Formula  Space group  System  Method  Remark  Result
isolated neutral Ir–Au atom pair  -  lowest electronic state found, relative to the separate atoms  scalar-relativistic ωB97M-V  not checked against measurements  potential energy of interaction with the atoms 0.45 Å apart 7966.4 eV; potential energy of interaction with the atoms 0.5 Å apart 5532.3 eV; potential energy of interaction with the atoms 0.6 Å apart 2846.5 eV; potential energy of interaction with the atoms 0.7 Å apart 1580.7 eV; potential energy of interaction with the atoms 0.8 Å apart 914.7 eV; potential energy of interaction with the atoms 0.9 Å apart 545.0 eV
SiBr4 adsorbed on the hydrogen-terminated Si0.5Ge0.5(100) surface with a (2×1) dimer reconstruction and a single H on each dimer atom  -  coverage 0.82 per nm², intact  rev-vdW-DF2//r²SCAN+rVV10  not checked against measurements; one random arrangement of the alloy  ΔE_ads (negative means binding) -0.36 eV
freestanding (111)-oriented cubic Fm-3m ZrO2 thin film with a thickness of 5 cation layers  -  at -1.5% biaxial strain, bare, held to its symmetry  r²SCAN+rVV10  not checked against measurements; keeps its phase only while its symmetry is held  cation sublattice layer spacing L1–L2 (L1 at the surface, both faces averaged) 2.943 Å; cation sublattice layer spacing L2–L3 (L1 at the surface, both faces averaged) 2.997 Å
low-cristobalite SiO2 (101) facet carrying trimethylsilyloxy groups at 2.4/nm² and OH at 2.4/nm²  -  C atom (in C5H2F6O2; bonded to 3 F and C; one of 2 alike) of reacted hexafluoroacetylacetone (enol) (turned into C6H5F6O2 (with CH3 from the slab, on Si)), coverage 0.61 per nm²  r²SCAN ΔSCF on r²SCAN+rVV10 geometries  its lab check passed, but had no case like this; one of several forms of this termination; other products may be lower  BE(C 1s) relative to E_vac of the surface prior to adsorption (single-line experimental calibration) 297.24 eV
rutile MgF2  P42/mnm  interstitial B  r²SCAN with HSE06 band edges  a lower state may be missing; an unsure finite-size correction; a charge may not be stable; the host's gap may be too narrow  triple donor level (3+/2+) above Ev 5.45 eV; triple donor level (3+/2+) below Ec 4.02 eV; double donor level (2+/+) above Ev 5.46 eV; double donor level (2+/+) below Ec 4.01 eV
P21/c monoclinic phase of Hf0.5Zr0.5O2 with Al dopants on 6.25% of cation sites and Ta co-dopants on 6.25%  -  stress-free, one quasi-random Hf14Zr14Al2Ta2O64 cell  DFT-HSE06  -  mean strain-clamped static permittivity, electronic plus ionic 18.6; minimum principal value of the static relative permittivity tensor at fixed strain 15.8; intermediate principal value of the clamped static dielectric tensor 19.2; maximum principal static dielectric constant, strain-clamped 20.8
clean W(110) vs. a-Si3N4, σ(NH2) = 4.3 nm⁻², σ(NH) = 4.3 nm⁻²  -  initial uptake of (cyclopentadienyl)trimethoxohafnium after the inhibitor bis(dimethylamino)dimethylsilane (100 Pa; a layer with a one-molecule gap in each cell wherever it stays), precursor at 10 Pa  transition-state theory on optB88-vdW//r²SCAN+rVV10 (no better than guessing on published processes)  r2SCAN+rVV10 missed its lab check on sticking probabilities; first steps on ideal surfaces, not a film's selectivity; one patch of a glass that a learned potential made; the slab has a lower form; this approach missed its lab check on selectivity; uptake on W(110) may be too high  decadic logarithm of the uptake rate ratio r(W(110))/r(Si3N4) at 150 °C 3.2; decadic logarithm of the uptake rate ratio r(W(110))/r(Si3N4) at 250 °C 3.8; decadic logarithm of the uptake rate ratio r(W(110))/r(Si3N4) at 350 °C 4.5
the gas-phase reaction RhCp(CO)(OH2) → RhCp(CO) + H2O  -  -  ωB97M(2)//PBE0-D3(BJ)  not checked against measurements; a ground state's spin is unsure  BDE_298 81.3 kJ/mol
non-crystalline In–Ga–Zn oxide with [In]:[Ga]:[Zn] = 1:3:2  -  In atom (bonded to 5 O at 2.08 to 2.26 Å), defect-free, quenched sample 1  r²SCAN with semicore states  such values missed their lab check, which had only other elements; a learned potential made the glass  quadrupole coupling constant C_Q of ¹¹⁵In -306 MHz
Sb substituting for Si at the (211) twin boundary in C11b WSi2  -  one solute atom per 0.85 nm²  DFT-PBEsol  not checked against measurements  segregation energy at the most stable site, relative to a substitutional site in bulk WSi2 (negative = favorable segregation) -1.24 eV
(110)-oriented rutile TiO2 with a bare surface  -  ligand transfer O* + SOCl2 → O-SOCl* + Cl*, which hands Cl to a top Ti atom (originally bonded to 5 O), 1.15 nm² cell  HSE06-D3(BJ)//r²SCAN+rVV10  not checked against measurements; sensitive to the slab's thickness  activation energy from the adsorbed state 0.34 eV; transition-state energy relative to the separated reactants -0.76 eV; backward reaction barrier 1.52 eV; overall activation energy, taken as the largest climb from any state to a later one 0.34 eV
m-HfO2(-111) surface with mixed hydroxylation, 2.3 bridging and 2.3 terminal OH per nm²  -  reaction O-H* + Zr(NMe2)4 → O-Zr(NMe2)3* + HNMe2 (first ligand exchange), 1.31 nm² cell  r²SCAN+rVV10  not checked against measurements  reactant adsorption energy (negative if bound) -3.22 eV; reaction energy with both reactants and products at infinite separation -3.56 eV; reaction energy from separated reactants to adsorbed products, before desorption -3.52 eV
AlMe3 adsorbed on amorphous Si3N4 with 4.3 NH2 and 4.3 NH per nm²  -  coverage 0.86 per nm², intact  r²SCAN+rVV10  not checked against measurements; one small patch, and a learned potential made the glass; counts from the monomer, though the vapour can be largely dimers; the surface is metastable, as it has a lower form  ΔE_ads (negative means binding) -1.65 eV
C2H2(ads) → 2 CH(ads) on Rh(111) with 4.0 preadsorbed I atoms per nm²  -  1.01 nm² cell  harmonic transition-state theory on rev-vdW-DF2  this method missed its lab check on clean surfaces' barriers; any barrier to entering the layer is left out; only an estimate, as no saddle converged  common logarithm of the reaction probability per surface collision from the gas phase at 300 °C, layer blocking not included 0.0
the first intermediate in the aqueous cleavage of the Si-Si bond of Si(OSiH3)2(SiH3)-SiH3 (a cluster model of silicon under its native oxide) by OH⁻  -  3 further explicit waters, etchant at 1 mol/L, associative path; at this point: adduct  ωB97M-V/SMD//B3LYP-D4  -  Wiberg index of the scissile Si–Si bond to the leaving group 0.90; IAO net charge q(Si) of the central atom 1.10 e; leaving Si atom charge (IAO) 0.29 e
delta′-Ti2N  I41/amd  r2SCAN structure  DFT-HSE06  -  Sharvin conductance per unit area through the (001) plane 0.291 ×10¹⁵ S/m²; Sharvin conductance per unit area through the (100) plane 0.418 ×10¹⁵ S/m²; Sharvin conductance per unit area through the (110) plane 0.449 ×10¹⁵ S/m²; Sharvin conductance per unit area through the (101) plane 0.407 ×10¹⁵ S/m²; Sharvin conductance per unit area through the (111) plane 0.437 ×10¹⁵ S/m²
the reaction SiI2N(CH3)2* → N(CH3)2* + SiI2* on Si-terminated TaSi2(10-12)  -  -  rev-vdW-DF2  -  length of the breaking N-Si bond in the transition state 2.74 Å; magnitude of the TS imaginary frequency with the slab atoms held fixed 142 cm^-1; Bader charge on the adsorbate in the transition state (net) -0.89 e; ZPVE correction to the forward barrier height -0.05 eV
the aqueous cleavage of the Si-Ge bond of Si(OSiH3)3-GeH3 (a cluster model of SiGe under its native oxide) by HF  -  3 further explicit waters, etchant at 1 mol/L, associative path  PBE0-D3(BJ)/SMD//B3LYP-D4  this method missed its lab check; a structure keeps a stray imaginary mode  relative free energy of the bond-cleaved second intermediate bearing a new group on its center (25 °C, sum of isolated reactants set to zero) 43.0 kJ/mol
Cl substituting for Si at the coincidence interface of C54 TiSi2(001) with two sheets of graphene  -  substituting for Si 0.9 Å from the interface plane, one solute atom per 0.59 nm², matched at 1:4 surface cells, rotated by 0.1°, graphene strained by -2.8% and -3.4%, with a the shortest axis and c the longest  r²SCAN+rVV10  not checked against measurements; an idealized interface, with no sites tried inside the graphene; the solute relaxes over 1 Å off that site  bulk-to-segregation-site energy difference for the solute, substitutional in bulk TiSi2 as reference (negative = exothermic segregation) -2.17 eV
the gas-phase reaction MgCp2 → MgCp + Cp  -  -  PBE0-D3(BJ)  not checked against measurements  BDE_298 328.9 kJ/mol; ΔrS(298 K, 1 bar) 191 J/(mol K)
the gas-phase reaction TaO(NH2)3 → TaO(NH2)2 + NH2  -  -  PBE0-D3(BJ)  not checked against measurements; a structure keeps a stray imaginary mode  BDE_298 418.4 kJ/mol; ΔrS(298 K, 1 bar) 160 J/(mol K)
Zr2Si  I4/mcm  native Si interstitial (Si(i))  DFT-r2SCAN  this method missed its lab check on diffusion in compounds  migration barrier along c 0.47 eV; activation energy for diffusion along c (formation + migration), stoichiometric crystal at 300 °C 4.42 eV
AcOOH-mediated oxidation of the silicon model compound Si(OH)2F–SiH3 at its Si–Si bond in water  -  3 further explicit waters, etchant at 1 mol/L, multistep oxidation  ωB97M-V/SMD//B3LYP-D4  this method missed its lab check  activation free energy at 25 °C (largest rise from the reactants or any earlier minimum) 64.8 kJ/mol; lg(k/s⁻¹) per bond from Eyring theory at 25 °C and c(etchant) = 1 mol/L 1.4; log10 of the dilute-limit bimolecular TST rate constant per bond in M⁻¹ s⁻¹ at 25 °C 1.4
H/Si(110) (H-capped everywhere but the reacting site)  -  band of the bend of SiH bonded to three Si (4 modes per cell) at the reacting site before the step SiH2Cl2(g) → SiH2Cl* + Cl* (at two bonded surface atoms (bare Si and bare Si)), 1.3 nm² cell  rev-vdW-DF2  not checked against measurements  infrared intensity I⊥ (per cell, field perpendicular to the surface plane) 2.2 km/mol